Relaxed structures from a DFT study of CH2CH2I adsorbed on Ru(0001) precovered with 2.5 acac per nm²

They can include metastable forms and reference structures, such as a clean host or a free molecule. Learned potentials proposed many of the starting structures, and made any amorphous part.

A slab (C22H32IO8Ru100), relaxed in rev-vdW-DF2 with the first 50 atoms held:
163
Lattice="13.5531 0 0 -6.7765 11.7373 0 0 0 25" pbc="T T F"
Ru 0 1.565 6
Ru 2.711 1.565 6
Ru 5.421 1.565 6
Ru 8.132 1.565 6
Ru 10.842 1.565 6
Ru -1.355 3.912 6
Ru 1.355 3.912 6
Ru 4.066 3.912 6
Ru 6.777 3.912 6
Ru 9.487 3.912 6
Ru -2.711 6.26 6
Ru 0 6.26 6
Ru 2.711 6.26 6
Ru 5.421 6.26 6
Ru 8.132 6.26 6
Ru -4.066 8.607 6
Ru -1.355 8.607 6
Ru 1.355 8.607 6
Ru 4.066 8.607 6
Ru 6.776 8.607 6
Ru -5.421 10.955 6
Ru -2.711 10.955 6
Ru 0 10.955 6
Ru 2.711 10.955 6
Ru 5.421 10.955 6
Ru 1.355 0.782 8.138
Ru 4.066 0.782 8.138
Ru 6.777 0.782 8.138
Ru 9.487 0.782 8.138
Ru 12.198 0.782 8.138
Ru 0 3.13 8.138
Ru 2.711 3.13 8.138
Ru 5.421 3.13 8.138
Ru 8.132 3.13 8.138
Ru 10.843 3.13 8.138
Ru -1.355 5.477 8.138
Ru 1.355 5.477 8.138
Ru 4.066 5.477 8.138
Ru 6.777 5.477 8.138
Ru 9.487 5.477 8.138
Ru -2.711 7.825 8.138
Ru 0 7.825 8.138
Ru 2.711 7.825 8.138
Ru 5.421 7.825 8.138
Ru 8.132 7.825 8.138
Ru -4.066 10.172 8.138
Ru -1.355 10.172 8.138
Ru 1.355 10.172 8.138
Ru 4.066 10.172 8.138
Ru 6.777 10.172 8.138
Ru -1.364 3.916 10.234
Ru -2.706 6.279 10.244
Ru 5.419 1.547 10.274
Ru -0.002 1.575 10.287
Ru 2.709 1.568 10.301
Ru 8.138 1.561 10.289
Ru 10.839 1.561 10.3
Ru 1.351 3.899 10.287
Ru 4.05 3.914 10.273
Ru 6.778 3.91 10.258
Ru 9.489 3.897 10.262
Ru 0.002 6.264 10.281
Ru 2.709 6.263 10.265
Ru 5.409 6.278 10.268
Ru 8.129 6.272 10.251
Ru -4.064 8.607 10.275
Ru -1.345 8.61 10.286
Ru 1.349 8.602 10.271
Ru 4.078 8.602 10.278
Ru 6.779 8.587 10.306
Ru -5.42 10.946 10.279
Ru 5.413 10.946 10.29
Ru -2.71 10.954 10.276
Ru -0.002 10.953 10.274
Ru 2.709 10.974 10.276
Ru 1.35 0.756 12.339
Ru 12.194 0.753 12.343
Ru 5.416 3.124 12.276
Ru 10.848 3.125 12.336
Ru 8.122 3.189 12.339
Ru 6.808 5.439 12.293
Ru -1.356 5.478 12.309
Ru 1.37 5.495 12.3
Ru 9.494 5.471 12.297
Ru -2.699 7.815 12.344
Ru 2.709 7.843 12.303
Ru 6.783 10.148 12.327
Ru -4.059 10.179 12.318
Ru -1.358 10.172 12.311
Ru 1.377 10.161 12.302
Ru 4.034 10.161 12.339
Ru 4.079 0.775 12.374
Ru 6.746 0.8 12.418
Ru 9.457 0.805 12.403
Ru 0.004 3.136 12.435
Ru 2.713 3.152 12.378
Ru 4.075 5.439 12.404
Ru 0.028 7.83 12.373
Ru 5.409 7.785 12.393
Ru 8.18 7.826 12.422
C -1.301 3.948 13.992
O 2.704 9.414 14.034
O 7.639 4.717 14.109
H -1.415 5.071 14.223
H 11.275 3.418 14.26
C 8.797 5.505 14.33
O 4.493 0.924 14.379
O 2.967 3.519 14.386
C 3.305 4.809 14.446
C 4.726 5.163 14.438
O -2.825 7.747 14.409
O 0.195 7.944 14.427
C 5.762 0.503 14.454
O 9.164 0.861 14.54
C 6.841 1.501 14.453
C 8.45 6.958 14.468
O 5.272 7.506 14.534
C -0.131 3.328 14.57
I 6.786 11.624 14.567
H 6.459 2.507 14.698
H 5.364 4.304 14.695
H 1.342 5.746 14.671
C -4.103 7.953 14.665
H -1.436 10.112 14.692
H 0.648 3.949 15.001
H 7.505 7.181 14.973
C 8.13 1.254 15.136
H -0.278 2.392 15.107
C 5.171 6.392 15.113
H -3.96 10.085 15.085
C 2.335 5.71 15.16
H 2.71 6.738 15.219
H 0.21 10.62 15.208
C -0.841 10.925 15.162
H 9.74 3.882 15.426
C 2.666 9.41 15.356
C 9.559 4.962 15.524
C -4.38 9.161 15.521
C 0.493 8.133 15.641
H -3.038 5.486 15.663
H 8.102 9.296 15.707
H 4.752 9.561 15.723
H 3.895 11.115 15.685
C 3.824 10.071 16.029
C 1.648 8.831 16.099
H 2.174 5.324 16.187
H -1.236 11.025 16.194
H -1.486 7.739 16.339
H 8.951 5.118 16.439
H -3.865 9.003 16.487
C 8.209 1.51 16.612
C 5.522 6.305 16.57
H 6.344 5.581 16.694
H -0.329 6.443 16.674
C -0.453 7.541 16.659
H 7.874 2.539 16.824
H 9.232 1.37 16.985
H 5.829 7.282 16.965
H 7.519 0.836 17.146
H 4.665 5.916 17.146
H 3.734 10.046 17.123
H 1.755 8.907 17.183
H -0.276 7.924 17.672

A slab (C22H32IO8Ru100), relaxed in rev-vdW-DF2 with the first 50 atoms held:
163
Lattice="13.5531 0 0 -6.7765 11.7373 0 0 0 25" pbc="T T F"
Ru 0 1.565 6
Ru 2.711 1.565 6
Ru 5.421 1.565 6
Ru 8.132 1.565 6
Ru 10.842 1.565 6
Ru -1.355 3.912 6
Ru 1.355 3.912 6
Ru 4.066 3.912 6
Ru 6.777 3.912 6
Ru 9.487 3.912 6
Ru -2.711 6.26 6
Ru 0 6.26 6
Ru 2.711 6.26 6
Ru 5.421 6.26 6
Ru 8.132 6.26 6
Ru -4.066 8.607 6
Ru -1.355 8.607 6
Ru 1.355 8.607 6
Ru 4.066 8.607 6
Ru 6.776 8.607 6
Ru -5.421 10.955 6
Ru -2.711 10.955 6
Ru 0 10.955 6
Ru 2.711 10.955 6
Ru 5.421 10.955 6
Ru 1.355 0.782 8.138
Ru 4.066 0.782 8.138
Ru 6.777 0.782 8.138
Ru 9.487 0.782 8.138
Ru 12.198 0.782 8.138
Ru 0 3.13 8.138
Ru 2.711 3.13 8.138
Ru 5.421 3.13 8.138
Ru 8.132 3.13 8.138
Ru 10.843 3.13 8.138
Ru -1.355 5.477 8.138
Ru 1.355 5.477 8.138
Ru 4.066 5.477 8.138
Ru 6.777 5.477 8.138
Ru 9.487 5.477 8.138
Ru -2.711 7.825 8.138
Ru 0 7.825 8.138
Ru 2.711 7.825 8.138
Ru 5.421 7.825 8.138
Ru 8.132 7.825 8.138
Ru -4.066 10.172 8.138
Ru -1.355 10.172 8.138
Ru 1.355 10.172 8.138
Ru 4.066 10.172 8.138
Ru 6.777 10.172 8.138
Ru -1.362 3.917 10.227
Ru 0 1.585 10.267
Ru 2.71 1.567 10.255
Ru 5.425 1.553 10.264
Ru 8.137 1.561 10.267
Ru 10.846 1.561 10.271
Ru 1.351 3.918 10.312
Ru 4.066 3.93 10.275
Ru 6.783 3.911 10.292
Ru 9.48 3.895 10.268
Ru 0.007 6.25 10.267
Ru -2.707 6.276 10.272
Ru 2.717 6.259 10.298
Ru 5.423 6.261 10.297
Ru 8.132 6.26 10.282
Ru -4.066 8.6 10.287
Ru -1.355 8.61 10.274
Ru 1.363 8.616 10.279
Ru 4.07 8.606 10.293
Ru 6.788 8.59 10.289
Ru -5.414 10.946 10.262
Ru -2.702 10.954 10.3
Ru 0.007 10.951 10.285
Ru 2.719 10.96 10.267
Ru 5.422 10.953 10.268
Ru 1.346 0.787 12.297
Ru 4.067 0.817 12.31
Ru 6.775 0.797 12.336
Ru 12.202 0.772 12.291
Ru 2.725 3.103 12.306
Ru 5.411 3.108 12.296
Ru 8.165 3.115 12.303
Ru 10.863 3.131 12.319
Ru -1.37 5.467 12.304
Ru 9.529 5.465 12.337
Ru -2.707 7.812 12.305
Ru 2.725 7.845 12.341
Ru -4.064 10.167 12.349
Ru 1.385 10.226 12.342
Ru 4.105 10.193 12.312
Ru 6.789 10.182 12.325
Ru 0.005 3.108 12.431
Ru 4.077 5.44 12.376
Ru 1.331 5.502 12.368
Ru 6.789 5.454 12.351
Ru -0.011 7.828 12.35
Ru 5.426 7.847 12.368
Ru 8.169 7.803 12.445
Ru -1.358 10.13 12.382
Ru 9.546 0.807 12.48
O 4.042 2.241 14.001
C -1.207 3.787 14.139
H 3.176 7.513 14.262
O 6.784 1.244 14.412
H 11.359 3.307 14.382
H -1.219 4.87 14.414
H 9.728 4.883 14.364
O 4.11 5.194 14.443
O 7.03 5.516 14.407
O 1.079 5.783 14.427
O 1.61 10.635 14.355
C 2.634 11.509 14.415
C 8.065 6.338 14.453
C 1.015 7.099 14.509
C -0.245 7.8 14.503
O 5.518 8.021 14.505
O -1.181 9.986 14.501
C 9.157 1.206 14.63
C -0.027 3.049 14.562
H -1.132 7.145 14.608
C 7.889 7.775 14.637
H 4.262 10.046 14.636
I -5.467 11.143 14.58
C 2.28 7.786 14.91
C 7.843 1.674 14.972
H -0.183 2.05 14.979
H 0.786 3.617 15.02
C 9.344 5.736 14.993
H 2.177 8.87 15.002
H 9.97 1.732 15.139
H -3.414 6.477 15.138
C 6.589 8.176 15.148
H 8.735 8.246 15.148
C -0.535 9.112 15.123
C 3.865 10.965 15.121
H 4.678 11.702 15.172
H 4.58 0.139 15.319
C 4.162 2.249 15.312
C 4.242 4.766 15.623
H 7.226 3.589 15.703
H 2.614 7.34 15.861
C 4.234 0.922 16.005
H 9.099 5.25 15.956
C 7.669 2.658 16.097
C 4.22 3.413 16.053
H 3.574 10.668 16.149
H 4.569 6.779 16.303
H 3.237 0.644 16.384
H 8.621 2.881 16.596
C 6.496 8.65 16.576
C -0.235 9.352 16.574
C 4.462 5.78 16.728
H 6.962 2.244 16.832
H 0.759 8.969 16.839
H 5.557 9.188 16.756
H 7.351 9.285 16.841
H -0.302 10.423 16.804
H 4.912 0.974 16.87
H 4.326 3.272 17.13
H 6.53 7.768 17.238
H -0.969 8.801 17.188
H 5.371 5.523 17.294
H 3.619 5.762 17.438

A slab (C22H32IO8Ru100), relaxed in rev-vdW-DF2 with the first 50 atoms held:
163
Lattice="13.5531 0 0 -6.7765 11.7373 0 0 0 25" pbc="T T F"
Ru 0 1.565 6
Ru 2.711 1.565 6
Ru 5.421 1.565 6
Ru 8.132 1.565 6
Ru 10.842 1.565 6
Ru -1.355 3.912 6
Ru 1.355 3.912 6
Ru 4.066 3.912 6
Ru 6.777 3.912 6
Ru 9.487 3.912 6
Ru -2.711 6.26 6
Ru 0 6.26 6
Ru 2.711 6.26 6
Ru 5.421 6.26 6
Ru 8.132 6.26 6
Ru -4.066 8.607 6
Ru -1.355 8.607 6
Ru 1.355 8.607 6
Ru 4.066 8.607 6
Ru 6.776 8.607 6
Ru -5.421 10.955 6
Ru -2.711 10.955 6
Ru 0 10.955 6
Ru 2.711 10.955 6
Ru 5.421 10.955 6
Ru 1.355 0.782 8.138
Ru 4.066 0.782 8.138
Ru 6.777 0.782 8.138
Ru 9.487 0.782 8.138
Ru 12.198 0.782 8.138
Ru 0 3.13 8.138
Ru 2.711 3.13 8.138
Ru 5.421 3.13 8.138
Ru 8.132 3.13 8.138
Ru 10.843 3.13 8.138
Ru -1.355 5.477 8.138
Ru 1.355 5.477 8.138
Ru 4.066 5.477 8.138
Ru 6.777 5.477 8.138
Ru 9.487 5.477 8.138
Ru -2.711 7.825 8.138
Ru 0 7.825 8.138
Ru 2.711 7.825 8.138
Ru 5.421 7.825 8.138
Ru 8.132 7.825 8.138
Ru -4.066 10.172 8.138
Ru -1.355 10.172 8.138
Ru 1.355 10.172 8.138
Ru 4.066 10.172 8.138
Ru 6.777 10.172 8.138
Ru 0.011 1.57 10.262
Ru 2.721 1.568 10.279
Ru 5.43 1.561 10.273
Ru 8.146 1.554 10.253
Ru 10.827 1.562 10.286
Ru -1.342 3.91 10.254
Ru 1.365 3.913 10.263
Ru 4.06 3.928 10.284
Ru 6.785 3.915 10.273
Ru 9.483 3.914 10.265
Ru -2.718 6.261 10.279
Ru 0.002 6.268 10.265
Ru 2.709 6.268 10.274
Ru 5.424 6.26 10.319
Ru 8.124 6.254 10.28
Ru -4.064 8.608 10.286
Ru -1.362 8.617 10.278
Ru 1.346 8.624 10.273
Ru 4.061 8.607 10.274
Ru 6.787 8.605 10.273
Ru -5.418 10.948 10.289
Ru -2.708 10.955 10.281
Ru -0.003 10.956 10.295
Ru 2.717 10.96 10.296
Ru 5.417 10.957 10.259
Ru 1.35 0.814 12.325
Ru 4.099 0.803 12.326
Ru 6.801 0.788 12.32
Ru 12.213 0.802 12.338
Ru 5.409 3.125 12.291
Ru -0.053 3.169 12.322
Ru 10.877 3.158 12.316
Ru -1.364 5.468 12.304
Ru 1.346 5.482 12.335
Ru 9.506 5.463 12.3
Ru -2.713 7.792 12.338
Ru 0.009 7.848 12.299
Ru 5.42 7.865 12.312
Ru -4.047 10.16 12.347
Ru 1.366 10.181 12.324
Ru 4.076 10.166 12.339
Ru 6.757 10.17 12.313
Ru 9.481 0.796 12.395
Ru 2.716 3.116 12.362
Ru 8.113 3.146 12.437
Ru 6.791 5.434 12.388
Ru 4.068 5.477 12.407
Ru 8.118 7.821 12.36
Ru 2.679 7.869 12.364
Ru -1.324 10.169 12.473
O 5.351 9.405 14.022
C -1.048 3.647 14.197
H 11.427 3.312 14.311
H 2.412 8.288 14.26
H 3.751 0.96 14.43
C 7.409 2.527 14.379
C 7.946 3.967 14.421
H -1.056 4.75 14.431
O 7.025 4.947 14.401
O 1.569 5.54 14.39
C 2.793 6.056 14.388
O -2.395 7.561 14.435
O 7.834 7.958 14.389
O -3.74 10.088 14.371
C -2.497 10.559 14.438
O 9.258 1.004 14.533
O 2.969 3.074 14.514
C 3.988 5.227 14.587
I 0.141 0.777 14.682
H 6.348 2.545 14.678
C -1.342 9.693 14.669
C 2.901 7.465 14.897
C 4.358 0.216 15.01
C 8.182 1.471 15.021
H 9.658 5.154 15.028
C -1.506 8.296 14.974
H 5.385 0.576 15.119
C 3.758 3.89 15.073
H 4.834 5.74 15.054
H 3.933 7.74 15.119
H -0.496 10.175 15.165
C -0.264 2.99 15.287
C 5.454 9.531 15.335
H 0.748 3.39 15.406
C 9.091 4.27 15.368
H 4.178 11.255 15.418
H 9.782 3.423 15.47
H -0.028 6.861 15.566
C 7.632 8.265 15.593
H 2.284 7.538 15.812
H 3.852 0.206 15.996
C -0.655 7.644 16.03
H 3.414 9.775 15.97
C 4.366 10.331 15.988
C 6.488 8.977 16.07
H -0.783 2.836 16.247
H 9.331 7.103 16.199
C 7.8 0.968 16.39
C 4.385 3.512 16.389
H 5.436 3.841 16.409
H 8.665 4.51 16.361
H 1.017 11.604 16.407
H 4.306 2.435 16.578
C 8.693 7.895 16.603
H -0.013 8.363 16.556
H 6.83 1.353 16.727
H -1.317 7.143 16.756
H -4.227 8.781 16.779
H 4.612 10.575 17.031
H 8.572 1.296 17.106
H 6.457 9.158 17.146
H 3.866 4.053 17.199
H 8.251 7.588 17.562

A slab (C22H32IO8Ru100), relaxed in rev-vdW-DF2 with the first 50 atoms held:
163
Lattice="13.5531 0 0 -6.7765 11.7373 0 0 0 25" pbc="T T F"
Ru 0 1.565 6
Ru 2.711 1.565 6
Ru 5.421 1.565 6
Ru 8.132 1.565 6
Ru 10.842 1.565 6
Ru -1.355 3.912 6
Ru 1.355 3.912 6
Ru 4.066 3.912 6
Ru 6.777 3.912 6
Ru 9.487 3.912 6
Ru -2.711 6.26 6
Ru 0 6.26 6
Ru 2.711 6.26 6
Ru 5.421 6.26 6
Ru 8.132 6.26 6
Ru -4.066 8.607 6
Ru -1.355 8.607 6
Ru 1.355 8.607 6
Ru 4.066 8.607 6
Ru 6.776 8.607 6
Ru -5.421 10.955 6
Ru -2.711 10.955 6
Ru 0 10.955 6
Ru 2.711 10.955 6
Ru 5.421 10.955 6
Ru 1.355 0.782 8.138
Ru 4.066 0.782 8.138
Ru 6.777 0.782 8.138
Ru 9.487 0.782 8.138
Ru 12.198 0.782 8.138
Ru 0 3.13 8.138
Ru 2.711 3.13 8.138
Ru 5.421 3.13 8.138
Ru 8.132 3.13 8.138
Ru 10.843 3.13 8.138
Ru -1.355 5.477 8.138
Ru 1.355 5.477 8.138
Ru 4.066 5.477 8.138
Ru 6.777 5.477 8.138
Ru 9.487 5.477 8.138
Ru -2.711 7.825 8.138
Ru 0 7.825 8.138
Ru 2.711 7.825 8.138
Ru 5.421 7.825 8.138
Ru 8.132 7.825 8.138
Ru -4.066 10.172 8.138
Ru -1.355 10.172 8.138
Ru 1.355 10.172 8.138
Ru 4.066 10.172 8.138
Ru 6.777 10.172 8.138
Ru 0.011 1.57 10.262
Ru 2.72 1.568 10.279
Ru 5.43 1.561 10.273
Ru 8.146 1.554 10.252
Ru 10.827 1.562 10.285
Ru -1.343 3.91 10.254
Ru 1.365 3.913 10.263
Ru 4.06 3.928 10.284
Ru 6.785 3.915 10.273
Ru 9.483 3.914 10.265
Ru -2.718 6.262 10.279
Ru 0.002 6.268 10.265
Ru 2.709 6.268 10.274
Ru 5.424 6.26 10.318
Ru 8.124 6.254 10.28
Ru -4.065 8.607 10.285
Ru -1.362 8.617 10.279
Ru 1.346 8.624 10.273
Ru 4.061 8.607 10.274
Ru 6.787 8.605 10.272
Ru -5.418 10.948 10.289
Ru -2.708 10.955 10.281
Ru -0.003 10.957 10.296
Ru 2.716 10.96 10.296
Ru 5.417 10.957 10.259
Ru 1.349 0.815 12.325
Ru 4.099 0.803 12.328
Ru 6.802 0.788 12.321
Ru 12.212 0.802 12.337
Ru 5.408 3.126 12.291
Ru -0.053 3.169 12.322
Ru 10.876 3.158 12.316
Ru -1.365 5.469 12.303
Ru 1.345 5.483 12.335
Ru 9.506 5.463 12.3
Ru -2.713 7.793 12.339
Ru 0.009 7.848 12.299
Ru 5.421 7.865 12.312
Ru -4.049 10.159 12.346
Ru 1.365 10.181 12.324
Ru 4.077 10.166 12.339
Ru 6.756 10.17 12.313
Ru 9.481 0.795 12.394
Ru 2.715 3.117 12.363
Ru 8.113 3.146 12.436
Ru 6.791 5.434 12.388
Ru 4.068 5.477 12.406
Ru 8.118 7.82 12.359
Ru 2.68 7.869 12.366
Ru -1.325 10.169 12.472
O 5.353 9.401 14.023
C -1.047 3.646 14.198
H 11.428 3.313 14.312
H 2.411 8.301 14.254
H 3.731 0.97 14.402
C 7.404 2.518 14.376
C 7.943 3.958 14.42
H -1.053 4.748 14.432
O 7.023 4.94 14.401
O 1.564 5.546 14.39
C 2.786 6.064 14.387
O -2.393 7.567 14.437
O 7.839 7.948 14.388
O -3.754 10.089 14.372
C -2.513 10.566 14.438
O 9.256 0.999 14.532
O 2.968 3.082 14.515
C 3.983 5.237 14.586
I 0.137 0.778 14.682
H 6.343 2.537 14.676
C -1.356 9.707 14.673
C 2.892 7.474 14.894
C 4.335 0.23 14.992
C 8.174 1.459 15.015
H 9.654 5.142 15.035
C -1.512 8.309 14.979
H 5.361 0.593 15.11
C 3.755 3.901 15.074
H 4.829 5.751 15.052
H 3.924 7.747 15.123
H -0.514 10.195 15.17
C -0.265 2.987 15.289
C 5.462 9.529 15.336
H 0.748 3.386 15.408
C 9.086 4.257 15.371
H 4.169 11.241 15.408
H 9.776 3.409 15.471
H -0.049 6.866 15.586
C 7.637 8.256 15.591
H 2.269 7.55 15.804
H 3.815 0.232 15.971
C -0.664 7.663 16.041
H 3.431 9.763 16.004
C 4.376 10.331 15.993
C 6.496 8.973 16.069
H -0.785 2.835 16.248
H 9.349 7.107 16.186
C 7.781 0.941 16.375
C 4.386 3.525 16.388
H 5.439 3.846 16.401
H 8.659 4.495 16.364
H 0.968 11.577 16.37
H 4.301 2.449 16.582
C 8.696 7.881 16.602
H -0.011 8.383 16.553
H 6.822 1.345 16.722
H -1.328 7.184 16.779
H -4.24 8.773 16.805
H 4.638 10.596 17.026
H 8.564 1.233 17.096
H 6.468 9.155 17.145
H 3.875 4.074 17.198
H 8.251 7.547 17.55
